Calculated properties

Q: What does r2SCAN on HSE06 geometries give for a complex of vanadium incorporated on the Si sublattice and a Si-on-C antisite in 4H-SiC (4H polytype, charge +2, spin 1/2, on the hexagonal site of C and the hexagonal site of Si, about Cs symmetry, nucleus: Si with 4 C at 1.86 to 1.93 Å and 1 V at 2.64 Å, 2.64 Å from the atom with the most spin)?
A: The net spin on the atom (in its Voronoi cell) is 0.014 electrons.

Q: What does HISS + transition-state theory with r2SCAN prefactors give for H interstitial in amorphous In-Ga-O (In:Ga = 1:1) (180-atom model no. 1) (remark: a learned potential made the glass; the activation energy is too high, to judge by measurements)?
A: The log10 of the defect's diffusivity in cm²/s (charge +1, at 100 °C) is -24.0.

Task: estimate the r²SCAN result for an In-on-As antisite in CuAu-I ordered In₀.₅Ga₀.₅As in P4̄m2 (chemically ordered alloy, most stable configuration at every charge state) (remark: the spin is unsure; not checked against measurements).
Answer: lowest principal value of the elastic dipole (positive if it expands the crystal) (charge +2, Fermi level at the valence band top) 2.7 eV, middle principal value of the elastic dipole (positive if it expands the crystal) (charge +2, Fermi level at the valence band top) 3.2 eV and highest principal value of the elastic dipole (positive if it expands the crystal) (charge +2, Fermi level at the valence band top) 16.9 eV

Task: estimate the CCSD(T)//ωB97X-D3(BJ) result for the gas-phase dissociative ionization e⁻ + SbH2(NEt2) → SbH(NEt2) + H⁺ + 2 e⁻ (remark: not checked against measurements).
Answer: thermochemical threshold energy at 0 K 16.22 eV

Q: What does LAK on r2SCAN geometries give for a Ga atom (bonded to 5 O at 1.86 to 2.11 Å) in amorphous In-Ga-O with In:Ga = 3:1 (melt-quench model no. 5, without defects) (remark: such values missed their lab check; a learned potential made the glass)?
A: The quadrupole coupling C_Q of ⁷¹Ga is -12.3 MHz.

Task: estimate the r2SCAN-D4/SMD//B3LYP-D4 result for the breaking of the Zr-O bond in a cluster model of ZrO₂, Zr(OH)₃-OZr(OH)₃, on reaction with F⁻ in the aqueous phase (plus 4 explicit H2O, etchant conc. 1 M, route beginning with attachment of the incoming group to the metal) (remark: this method missed its lab check; the metal has fewer neighbors than in many solids, so may react far more easily than its film; the metal may hold too few waters; ωB97M-V's barriers on metals are below measured ones; forms with a further bridge, which can be much lower, were left out).
Answer: Gibbs energy barrier at 25 °C (largest rise from the reactants or any minimum reached first) 44.7 kJ/mol and log10 of the Eyring rate per bond in s⁻¹ (25 °C, 1 mol/L of etchant) 5.0

Q: What does ωB97M-V/SMD//B3LYP-D4 give for the aqueous cleavage of the In-O bond of In(OH)2(H2O)-OIn(OH)2(H2O) (a cluster model of In2O3) by H3PO4 (3 further explicit waters, etchant at 1 mol/L, a path on which the metal first binds the new group) (remark: this method missed its lab check; includes the metal's uptake of water; the metal may hold too few waters; forms with a further bridge, which can be much lower, were left out)?
A: The Gibbs energy of the reactant complex relative to the separated reactants (25 °C) is -96.0 kJ/mol, the Gibbs energy of the first transition state relative to the separated reactants (In-O forms, 25 °C) is -85.5 kJ/mol, the Gibbs energy of the first intermediate relative to the separated reactants (with the bond whole and a new group other than water on the metal, 25 °C) is -126.2 kJ/mol, the Gibbs energy of the second transition state relative to the separated reactants (In-O forms and H transfer, 25 °C) is -105.9 kJ/mol, the Gibbs energy of the second intermediate relative to the separated reactants (with the bond whole and a new group other than water on the metal, 25 °C) is -119.0 kJ/mol and the Gibbs energy of the third transition state relative to the separated reactants (In-O breaks, 25 °C) is -80.2 kJ/mol.

Task: estimate the r2SCAN+rVV10 result for an unsupported 8-cation-layer (011) slab cleaved from ferroelectric o-Hf₀.₅Zr₀.₅O₂ (Pca21) (polar c axis, alternating Hf and Zr planes, under -3% biaxial strain, clean surfaces) (remark: not checked against measurements; it may have no barrier to the lower form; only metastable).
Answer: mean bond length in cation layer 1 (counted from the polarization's positive face) 2.033 Å, mean bond length in cation layer 2 (counted from the polarization's positive face) 2.103 Å, mean bond length in cation layer 3 (counted from the polarization's positive face) 2.100 Å, mean bond length in cation layer 4 (counted from the polarization's positive face) 2.111 Å, mean bond length in cation layer 5 (counted from the polarization's positive face) 2.113 Å and mean bond length in cation layer 6 (counted from the polarization's positive face) 2.114 Å